Simulation summary

Calculations on an ordered monolayer of the thiol C6HF5S (R-SH → RS* + H*, R = pentafluorophenyl, H* on a surface anion) on pristine m-HfO2(-111) with r²SCAN+rVV10 on rev-vdW-DF2 geometries (remark: this kind of calculation missed its lab check) yield a packing density with the lowest energy per molecule (out of 2.29 and 3.44) of 2.29 molecules/nm². Calculations on an ordered monolayer of the carboxylic acid C13H26O2 (R-COOH → RCOO* + H*, R = dodecyl, H* on a surface anion) on alpha-phase Al2O3 with a clean exposed (0001) plane with BEEF-vdW on rev-vdW-DF2 geometries (remark: this kind of calculation missed its lab check) yield a packing density with the lowest energy per molecule (out of 2.56, 3.41 and 5.11) of 3.41 molecules/nm². Calculations on an ordered monolayer of the carboxylic acid C11H5F17O2 (R-COOH → RCOO* + H*, R = 1H,1H,2H,2H-perfluorodecyl, H* on a surface anion) on bare monoclinic WO3(001) with r²SCAN+rVV10 on rev-vdW-DF2 geometries (remark: this kind of calculation missed its lab check; at one density or more, protons moved, so the layer isn't quite the equation's product) yield a packing density with the lowest energy per molecule (out of 1.84 and 3.69) of 3.69 molecules/nm². With r²SCAN+rVV10 on rev-vdW-DF2 geometries, we obtain for an ordered monolayer of the phosphonic acid C11H25O3P (R-PO(OH)2 → RPO3H* + H*, R = undecyl, H* on a surface anion) on bare Cu2O(111) (remark: this kind of calculation missed its lab check; a non-stoichiometric surface may be more stable; at one density or more, not every molecule is bonded to the surface; at one density or more, protons moved, so the layer isn't quite the equation's product; at one density or more, includes a rearrangement of the surface) a packing density with the lowest energy per molecule (out of 3.23 and 4.84) of 3.23 molecules/nm². Calculations on an ordered monolayer of the phosphonic acid C6H7O3P (R-PO(OH)2 → RPO3H* + ½ H2, R = phenyl) on pristine (0001) facet of Ru with r²SCAN+rVV10 on rev-vdW-DF2 geometries (remark: this kind of calculation missed its lab check) yield a packing density with the lowest energy per molecule (out of 3.17, 3.97 and 4.54) of 4.54 molecules/nm². With rev-vdW-DF2, we obtain for an ordered monolayer of the alkyne C12H5F17 (R-C≡CH → RCC* + ½ H2, R = 1H,1H,2H,2H-perfluorodecyl) on pristine (110) facet of W (remark: this kind of calculation missed its lab check) a packing density with the lowest energy per molecule (out of 2.36, 2.83 and 3.54) of 3.54 molecules/nm². Calculations on an ordered monolayer of the alcohol C18H38O (R-OH → RO* + H*, R = octadecyl, H* on a surface anion) on bare monoclinic ZrO2(-111) with r²SCAN+rVV10 on rev-vdW-DF2 geometries (remark: this kind of calculation missed its lab check; at one density or more, protons moved, so the layer isn't quite the equation's product) yield a packing density with the lowest energy per molecule (out of 2.25 and 4.51) of 2.25 molecules/nm². With optB88-vdW on rev-vdW-DF2 geometries, we obtain for an ordered monolayer of the phosphonic acid C8H19O3P (R-PO(OH)2 → RPO3* + H2, R = octyl) on pristine (111) facet of Cu (remark: this kind of calculation missed its lab check; at one density or more, includes a rearrangement of the surface) a packing density with the lowest energy per molecule (out of 3.64, 4.55 and 5.21) of 4.55 molecules/nm². With r²SCAN+rVV10 on rev-vdW-DF2 geometries, we obtain for an ordered monolayer of the thiol C12H23F3S (R-SH → RS* + ½ H2, R = 12,12,12-trifluorododecyl) on bare Mo(110) (remark: this kind of calculation missed its lab check) a packing density with the lowest energy per molecule (out of 3.58, 4.09 and 4.77) of 3.58 molecules/nm². Calculations on an ordered monolayer of the phosphonic acid C12H27O3P (R-PO(OH)2 → RPO3H* + H*, R = dodecyl, H* on a surface anion) on bare rutile TiO2(110) with rev-vdW-DF2 (remark: this kind of calculation missed its lab check; sensitive to the slab's thickness; at one density or more, not every molecule is bonded to the surface; at one density or more, protons moved, so the layer isn't quite the equation's product) yield a packing density with the lowest energy per molecule (out of 2.61, 3.49 and 5.23) of 2.61 molecules/nm². With r²SCAN+rVV10 on rev-vdW-DF2 geometries, we obtain for an ordered monolayer of the thiol C11H24S (R-SH → RS* + ½ H2, R = undecyl) on pristine (111) facet of Ag (remark: this kind of calculation missed its lab check; without the metal adatoms that real thiolates bind) a packing density with the lowest energy per molecule (out of 3.97, 4.63 and 5.56) of 3.97 molecules/nm². With rev-vdW-DF2, we obtain for an ordered monolayer of the amine C6H7N (R-NH2 → RNH2*, R = phenyl) on bare Co(0001) (remark: this kind of calculation missed its lab check) a packing density with the lowest energy per molecule (out of 3.17, 3.81 and 4.76) of 3.17 molecules/nm².